Calculations on Au on Si's site in 3C-SiC in F-43m (3C polytype, charge +1, spin 1, about C1 symmetry, nucleus: C with 3 Si at 1.86 to 1.90 Å and 1 Au at 2.10 Å, 3.46 Å from the atom with the most spin) with r2SCAN on HSE06 geometries (remark: the ground state is unsure) yield a net spin within the atom's Voronoi cell of 0.273 electrons.
With HSE06, we obtain for Ti on Hf's site next to Y on Hf's site in HfO2 in Pca21 (charge 0, spin 1/2, about C1 symmetry, nucleus: Hf with 7 O at 2.03 to 2.25 Å, 2.25 Å from the atom with the most spin) (remark: a lower, rearranged state exists; the electron may be partly the host's own) a net spin within the atom's Voronoi cell of -0.004 electrons and an integrated d spin density inside the atomic PAW sphere of -0.005 electrons.
Calculations on a gold-on-hafnium substitution in ordered Hf0.5Zr0.5O2 in Pc (polar orthorhombic phase, Hf and Zr in alternate (001) planes, charge -2, spin 1/2, about C1 symmetry, nucleus: Hf with 7 O at 2.05 to 2.26 Å, 3.68 Å from the atom with the most spin) with PBEsol on HSE06 geometries yield a net spin within the atom's Voronoi cell of 0.004 electrons.
Calculations on Al on Si's site next to Si on Hf's site in HfSiO4 in I41/amd (charge -2, spin 1/2, about C1 symmetry, nucleus: Hf with 8 O at 2.07 to 2.25 Å, 3.15 Å from the atom with the most spin) with r2SCAN on HSE06 geometries yield a net spin within the atom's Voronoi cell of 0.002 electrons.